Computed values

HSE06 on r2SCAN+rVV10 geometries predicts that polar orthorhombic (Pca21) Hf0.25Zr0.75O2 with Ti on 3.12% of the cation sites (stress-free, one quasi-random Zr24Hf7TiO64 cell, lowest unconstrained path found for polarization reversal in 32 formula units) has a calculated band gap (at the transition state) of 5.01 eV. DFT (PBEsol) predicts that polar orthorhombic (Pca21) HfO2 with Na on 6.25% of the cation sites and compensating vacancies on 4.69% of the O sites (stress-free, one quasi-random Hf30Na2O61 cell) (remark: not checked against measurements) has a calculated band gap (counting any defect levels) of 3.93 eV. HSE06 hybrid DFT gives Si/Sn co-doped tetragonal ZrO$_2$ (P42/nmc) with 3.12% Si and 3.12% Sn on the cation sites (fully relaxed, single Zr$_{30}$SiSnO$_{64}$ SQS) (remark: not checked against measurements) a calculated band gap (counting any defect levels) of 5.71 eV. HSE06 on r2SCAN+rVV10 geometries predicts that nitrogen-doped polar orthorhombic Hf$_{0.5}$Zr$_{0.5}$O$_2$ (space group Pca2_1), N on 3.12% of anion sites, compensating V_O on 1.56% of O sites ((001) layer under equibiaxial strain of 0%, one Hf$_{16}$Zr$_{16}$O$_{61}$N$_2$ special quasi-random cell, domain-wall-free switching through Pbcm with oxygen displaced across the cation layers) has a calculated band gap (at the transition state) of 4.07 eV. HSE06 on r2SCAN+rVV10 geometries gives vacancy-compensated Sc-doped HfO$_2$ in the antipolar Pbca structure, 6.25% Sc on cation sites, 1.56% V_O on O sites (Hf$_{30}$Sc$_2$O$_{63}$ SQS supercell, one configuration, matched to the polar phase's (111) plane at -3% biaxial strain, own lowest-energy orientation) (remark: not checked against measurements) a calculated band gap (counting any defect levels) of 5.23 eV. r2SCAN+rVV10 gives the tetragonal (P42/nmc) phase of ZrO$_2$ doped with La on 6.25% of cation sites, with 1.56% of the O sites vacant for charge compensation (Zr$_{30}$La$_2$O$_{63}$ SQS supercell, one configuration, matched to the polar phase's (001) plane at -1% biaxial strain, own lowest-energy orientation) (remark: not checked against measurements) a calculated band gap (counting any defect levels) of 4.35 eV. HSE06 on r2SCAN+rVV10 geometries predicts that wurtzite-type AlN with calcium substituted on 16.7% and silicon on 16.7% of the cation sites (uniform switching path through layered-hexagonal, (0001) film, ε$_{biax}$ = +3%, one quasirandom Al$_{32}$Ca$_8$Si$_8$N$_{48}$ cell) has a calculated band gap (at the transition state) of 3.59 eV. HSE06 on r2SCAN+rVV10 geometries predicts that Ti-site-substituted PbTiO$_3$ in the perovskite structure (6 Zr per 8 f.u.) (one SQS, stress-free, space group Cc) (remark: not checked against measurements) has a calculated band gap of 3.88 eV. HSE06 on r2SCAN+rVV10 geometries gives polar orthorhombic Hf$_{0.5}$Zr$_{0.5}$O$_2$ (space group 29) with cation-site Sr at 3.12% and compensating O vacancies on 1.56% of the O sublattice ((001) film, +2% biaxial strain, one Zr$_{16}$Hf$_{15}$SrO$_{63}$ SQS, lowest-barrier unconstrained switching path found, 32 f.u.) a calculated band gap (at the transition state) of 5.13 eV. r2SCAN meta-GGA predicts that Ca-Sn co-doped h-BN-like GaN (16.7% Ca, 16.7% Sn of cation sites), constrained to be planar (fully relaxed, single Ga$_{32}$Ca$_8$Sn$_8$N$_{48}$ SQS) (remark: the same calculation in HSE06 missed its lab check) has a calculated band gap (counting any defect levels) of 0.82 eV. HSE06 on r2SCAN+rVV10 geometries gives (Na, Ta) co-substituted perovskite CaTiO$_3$ (1 Na on Ca sites and 1 Ta on Ti sites per 8 formula units) (single stress-free SQS cell, P1) (remark: not checked against measurements) a calculated band gap of 4.05 eV. rev-vdW-DF2 gives ZnBr$_2$ (CdI$_2$ type) on ZrSe$_2$ as a parallel bilayer in the laterally shifted AbC BcA stacking (stacking order: bottom → top, anions: uppercase, in-plane lattices: strained to match) (remark: not checked against measurements) a calculated band gap of 0.37 eV. HSE06 on r2SCAN+rVV10 geometries gives polar orthorhombic (Pca21) HfO2 with Al on 3.12% of the cation sites and H on 1.56% of the anion sites (stress-free, one quasi-random Hf31AlO63H cell) (remark: not checked against measurements) a calculated band gap (counting any defect levels) of 5.88 eV. HSE06 on r2SCAN+rVV10 geometries predicts that polar orthorhombic (Pca21) HfO2 with Ca on 6.25% of the cation sites and compensating vacancies on 3.12% of the O sites ((001) film at +2% biaxial strain, one quasi-random Hf30Ca2O62 cell, uniform polarization reversal with oxygen crossing the cation planes, through Pbcm) has a calculated band gap (at the transition state) of 4.89 eV. DFT (PBEsol) gives orthorhombic antipolar ZrO$_2$ (space group No. 61, Pbca) containing aluminum on 3.12% and vanadium on 3.12% of its cation sites (fully relaxed, single Zr$_{30}$AlVO$_{64}$ SQS) (remark: not checked against measurements) a calculated band gap (counting any defect levels) of 1.82 eV. rev-vdW-DF2 with spin-orbit coupling predicts that a bilayer of GaSe-type GaInS2 (S-Ga-In-S from the bottom) on SnSe2 in AbC AccA stacking (sites lettered from the bottom, anions in capitals, strained to a common lattice) (remark: not checked against measurements) has a calculated band gap of 0.57 eV.